{"compound": "Tl2SrSnO6", "space_group": "R3", "method": "DFT-r2SCAN", "ΔHf [eV per atom]": -1.57}
{"compound": "LaSe2", "space_group": "I4/mmm", "method": "r²SCAN+rVV10", "CIE 1976 lightness": 55, "CIELAB red-green coordinate a*": 16, "color parameter b*": 5, "chroma in the CIE L*a*b* colour space": 16}
{"compound": "Lu₃Ir", "space_group": "#62", "method": "DFT-r2SCAN", "Lu 5d projected DOS at the Fermi level (states/eV per Lu atom)": 0.66, "Lu 4f projected DOS at the Fermi level (states/eV per Lu atom)": 0.002, "Ir 5d projected DOS at the Fermi level (states/eV per Ir atom)": 0.20}
{"compound": "V₆O₁₁F", "space_group": "#1", "method": "r²SCAN+U shifted to the HSE06 gap", "computed blueshift of the absorption onset from the bandgap [eV]": 0.29, "direct absorption edge (α = 10 μm⁻¹) [eV]": 1.76, "optical absorption coefficient for vertical transitions at a wavelength of 589 nm [per μm]": 14, "ideal PCE at 0.5 μm absorber thickness (direct transitions only) [%]": 22.7}
{"compound": "Mn3TiP6Te2O24", "space_group": "R3", "method": "r²SCAN+U", "m* of holes parallel to the (001) plane [m₀]": 25, "mh* along c [m₀]": 6.9}
{"compound": "C₁₁H₁₂O₄", "space_group": "#9", "method": "DFT-HSE06", "computed min. direct gap [eV]": 4.60, "computed Eg (with SOC) [eV]": 4.60}
{"compound": "ordered InSb₀.₇₅As₀.₂₅", "space_group": "#215", "method": "r²SCAN+rVV10", "bulk modulus [GPa]": 49}
{"compound": "Fr2Cu2TiTe4", "space_group": "C222", "method": "r²SCAN+rVV10", "3d orbital population per Cu atom (occupied states)": 9.8, "centre of gravity of the occupied Cu 3d states with respect to the top of the valence band [eV]": -2.07, "3d orbital population per Ti atom (occupied states)": 2.9, "centre of gravity of the occupied Ti 3d states with respect to the top of the valence band [eV]": -1.73, "5s orbital population per Te atom (occupied states)": 1.8, "centre of gravity of the occupied Te 5s states with respect to the top of the valence band [eV]": -10.86}
{"compound": "KBaOF", "space_group": "#160", "method": "DFT-r2SCAN", "ΔHf [eV per atom]": -2.79}
{"compound": "TlAtBr2", "space_group": "R-3m", "method": "r²SCAN+rVV10", "computed band-gap energy [eV]": 1.49}
{"compound": "K₃Ta₂AsS₁₁", "space_group": "#9", "method": "DFT-r2SCAN", "ΔE_hull [meV atom⁻¹]": 0.0, "cohesion energy [eV per atom]": 4.15, "mass per unit volume [g/cc]": 3.47, "formation energy with SOC [eV per atom]": -0.980}
{"compound": "Hf₆PdIn₂", "space_group": "#189", "method": "DFT-r2SCAN", "free-carrier plasma energy without interband screening [eV]": 3.67, "smallest principal value of unscreened ħω_p [eV]": 1.74, "lowest bulk plasmon energy [eV]": 14.66, "solar energy absorption of an opaque layer [%]": 45, "visible light transmittance of a 10 nm film [%]": 23, "width of the hyperbolic frequency range [eV]": 0.00}